Simulation summary

DFT-r2SCAN predicts that manganese niobium selenide (MnNb3Se6) (P6322) has an elastic modulus c11 of 162 GPa, an elastic modulus c12 of 46.7 GPa, an elastic modulus c13 of 29.7 GPa, an elastic modulus c33 of 86.1 GPa and an elastic modulus c44 of 35.8 GPa.
DFT-r2SCAN predicts that X1-Gd2SiO5 has an elastic modulus c46 of 5.9 GPa.
r²SCAN+rVV10 predicts that La2SeS2 (P-3m1) has an elastic modulus c11 of 98.8 GPa, an elastic modulus c12 of 59.3 GPa, an elastic modulus c13 of 47.3 GPa, an elastic modulus c33 of 69.6 GPa, an elastic modulus c44 of 38.5 GPa and an elastic modulus c14 of 9.7 GPa.
r²SCAN+rVV10 predicts that C26H32N4O8Zn (P-1) has an elastic modulus c11 of 30.6 GPa, an elastic modulus c12 of 10.6 GPa, an elastic modulus c13 of 17.1 GPa, an elastic modulus c22 of 59.4 GPa, an elastic modulus c23 of 14.7 GPa and an elastic modulus c33 of 18.5 GPa.
DFT-r2SCAN predicts that zirconium nickel arsenide (Zr2NiAs) (P21/m) has an elastic modulus c11 of 283 GPa, an elastic modulus c12 of 98.6 GPa, an elastic modulus c13 of 90.4 GPa, an elastic modulus c22 of 252 GPa, an elastic modulus c23 of 114 GPa and an elastic modulus c33 of 225 GPa.
DFT-r2SCAN predicts that Ag4TeSe5 (I4/m) has an elastic modulus c16 of 6.3 GPa.
DFT-r2SCAN predicts that intermetallic TaNiPdPt (I-4m2) has an elastic modulus c11 of 341 GPa, an elastic modulus c12 of 220 GPa, an elastic modulus c13 of 199 GPa, an elastic modulus c33 of 382 GPa, an elastic modulus c44 of 132 GPa and an elastic modulus c66 of 165 GPa.
DFT-r2SCAN gives intermetallic Mn2Ni3Pt3 (Pmmm) an elastic modulus c44 of 134 GPa, an elastic modulus c55 of 128 GPa and an elastic modulus c66 of 132 GPa.
DFT-r2SCAN predicts that NaHSeO4 (P21/c) has an elastic modulus c46 of 1.7 GPa.
DFT-r2SCAN gives Ba2Zn2GeSi (P4mm) an elastic modulus c11 of 76.9 GPa, an elastic modulus c12 of 15.8 GPa, an elastic modulus c13 of 21.1 GPa, an elastic modulus c33 of 43.9 GPa, an elastic modulus c44 of 20.8 GPa and an elastic modulus c66 of 43.2 GPa.
DFT-r2SCAN gives lanthanum rhodium gallium silicide (LaRh2GaSi) (P4/nmm) an elastic modulus c11 of 179 GPa, an elastic modulus c12 of 126 GPa, an elastic modulus c13 of 119 GPa, an elastic modulus c33 of 179 GPa, an elastic modulus c44 of 54.9 GPa and an elastic modulus c66 of 48.7 GPa.
DFT-r2SCAN predicts that calcium scandium rhodium antimonide (Ca2ScRh4Sb3) (P-4m2) has an elastic modulus c11 of 142 GPa, an elastic modulus c12 of 79.9 GPa, an elastic modulus c13 of 94.6 GPa, an elastic modulus c33 of 176 GPa, an elastic modulus c44 of 24.6 GPa and an elastic modulus c66 of 54.2 GPa.